Simulation summary

orthorhombic AuAg9In2 in Cmmm, No. 65, under 12 GPa by GGA-PBEsol → density of electronic states g(E) within roughly 0.4 eV on either side of the Fermi level 0.284 states/eV per atom
orthorhombic CaNi2O4 in Cmcm, No. 63 by GGA-PBE → density of electronic states g(E) within roughly 0.4 eV on either side of the Fermi level 0.458 states/eV per atom, spin polarisation of the electronic states near the Fermi level 15.93 %, maximum local spin moment 0.714 μ_B, E − E(I41/a) 3.97 meV/atom
rhombohedral RuTa3O8 in R-3, No. 148 by AM05 (remark: doubtful: the average over energy may be far from the value at the Fermi level itself, and can even change the other way) → density of electronic states g(E) within roughly 0.4 eV on either side of the Fermi level 0.446 states/eV per atom
monoclinic HfNbN2 in Cm, No. 8, +2% equibiaxial strain in (001) by GGA-PBEsol → density of electronic states g(E) within roughly 0.4 eV on either side of the Fermi level 0.356 states/eV per atom, ΔE vs. the undeformed cell 16.38 meV/atom, average in-plane stress (tensile positive) 11.78 GPa
Cd6S3Se2Te in P4/mmm by GGA-PBE (remark: doubtful) → density of electronic states g(E) within roughly 0.4 eV on either side of the Fermi level 0.158 states/eV per atom
tetragonal Nb2MoO6 in P4_2/mnm, No. 136, -2.25% uniaxial deformation along [001], cell otherwise fixed by GGA-PBEsol → density of electronic states g(E) within roughly 0.4 eV on either side of the Fermi level 0.383 states/eV per atom, ΔE vs. the undeformed cell 8.035 meV/atom, tension-positive uniaxial stress -9.826 GPa
cubic FeNi2Te4 in Fd-3m, No. 227 by WC → density of electronic states g(E) within roughly 0.4 eV on either side of the Fermi level 0.604 states/eV per atom
orthorhombic TaWMo2As4 in Pmm2, No. 25, at the lattice parameters of TaWMo2P4 by GGA-PBEsol → density of electronic states g(E) within roughly 0.4 eV on either side of the Fermi level 0.444 states/eV per atom
tetragonal ScMn4Al8 in I4/mmm, No. 139, +0.5% uniaxial deformation along [100] by WC → density of electronic states g(E) within roughly 0.4 eV on either side of the Fermi level 0.667 states/eV per atom
rhombohedral ZrTa6C7 in R-3m, No. 166 by DFT-LDA → density of electronic states g(E) within roughly 0.4 eV on either side of the Fermi level 0.295 states/eV per atom
tetragonal KNb4O5F in P4/mmm, No. 123, applied [100]–[001] shear of +1.8% by GGA-PBEsol → density of electronic states g(E) within roughly 0.4 eV on either side of the Fermi level 0.237 states/eV per atom, ΔE vs. the undeformed cell 0.724 meV/atom, shear component of the stress tensor 0.995 GPa
trigonal Ti3V3Al2C4 in P-3m1, No. 164 by GGA-PBE → density of electronic states g(E) within roughly 0.4 eV on either side of the Fermi level 0.389 states/eV per atom
Ti8C5 in R-3m by DFT-LDA → density of electronic states g(E) within roughly 0.4 eV on either side of the Fermi level 0.513 states/eV per atom
Co2Si-type Ni2Ge, +0.5% equibiaxial strain in (100) by GGA-PBE → density of electronic states g(E) within roughly 0.4 eV on either side of the Fermi level 0.503 states/eV per atom, ΔE vs. the undeformed cell 0.347 meV/atom, average in-plane stress (tensile positive) 1.098 GPa
trigonal Ta3Nb3V2N8 in P3m1, No. 156, -2.4% equibiaxial strain in (0001) by GGA-PBEsol → density of electronic states g(E) within roughly 0.4 eV on either side of the Fermi level 0.111 states/eV per atom, ΔE vs. the undeformed cell 30.47 meV/atom, average in-plane stress (tensile positive) -20.61 GPa
monoclinic Nb6C5 in C2/m, No. 12 by SCAN → density of electronic states g(E) within roughly 0.4 eV on either side of the Fermi level 0.329 states/eV per atom